Calculated properties

When Ga2NbZr3C2 [P3m1] is calculated with r2SCAN, the volume is 16.3 Å³/atom.
When ordered GaSe0.75S0.25 [P6_3mc] (+2.4% (0001) biaxial strain, out-of-plane dimension fixed) is calculated with r²SCAN+D3(BJ), the mean distance to the nearest neighbour is 2.440 Å, the shortest distance from Ga to its first shell of neighbours is 2.398 Å and the longest distance from Ga to its first shell of neighbours is 2.472 Å.
When Al2MoNb3C2 [P3m1] is calculated with PBEsol (remark: doubtful), the resistivity from phonons at 300 K (along c) is 113.5 μΩ cm.
We ran PBEsol on Cd3Se2Te [P3m1] (remark: doubtful: the gap is so narrow that the bands may be crossed or inverted) and found that its calculated smallest direct gap is 0.086 eV.
When RuNbSi2 [P4/nmm] is calculated with r2SCAN, the density is 6.955 g/cm³, the mean distance to the nearest neighbour is 2.555 Å, the lattice constant a is 3.765 Å, the lattice constant c is 8.424 Å and the mean distance from the Ru site to its 8 nearest neighbours is 2.535 Å.
When CuSrTeF [P4/nmm] (+2.4% uniaxial deformation along [100]) is calculated with TASK, the calculated band gap is 2.09 eV.
We ran r2SCAN on HfCuGe [P63/mmc] and found that its calculated band gap is 0.00 eV.
We ran r2SCAN on MnB4 (manganese tetraboride) [Pnnm] and found that its lowest optical phonon at the zone centre (negative if imaginary) is 282.0 cm⁻¹.
We ran PBEsol on KHCl2 [I4/mcm] (using the KHBr2 cell parameters) and found that its static dielectric constant is 19.1.
When YZnPO [R-3m] is calculated with r2SCAN, the lowest optical phonon at the zone centre (negative if imaginary) is 85.89 cm⁻¹.
We ran PBEsol on B2NP [Pmc21] and found that its hole mass (harmonic mean over directions) is 0.267 m_e, its shear modulus (Hill average) is 217.6 GPa, its Young's modulus (Hill average) is 499.1 GPa, its Poisson's ratio (Hill average) is 0.147 and its Vickers hardness (empirical estimate) is 32.86 GPa.
We ran r²SCANh on Zn2Hg3CdTe6 [P3m1] and found that its calculated smallest direct gap is 0.753 eV.
We ran SevenNet-0 (machine-learned potential) on Nb2TiSrO8 [C2/m] and found that its formation energy is -2.80 eV/atom.
When B19 WIr [Pmma] (+0.8% biaxial strain in the (001) plane) is calculated with PET-OMat-S (machine-learned potential), the energy relative to the unstrained cell is 3.784 meV/atom and the mean in-plane stress, positive in tension is 5.010 GPa.
We ran r2SCAN on β-beryllium oxide (uniaxially strained by +4.5% along [100], zero transverse strain) and found that its mean distance to the nearest neighbour is 1.632 Å, its shortest distance from Be to its first shell of neighbours is 1.632 Å and its longest distance from Be to its first shell of neighbours is 1.720 Å.
We ran PBEsol on TiSc2N2 [Immm] and found that its lowest optical phonon at the zone centre (negative if imaginary) is 221.7 cm⁻¹, its electron-phonon coupling constant λ is 0.385 and its electrons' mean free path at 300 K is 5.390 nm.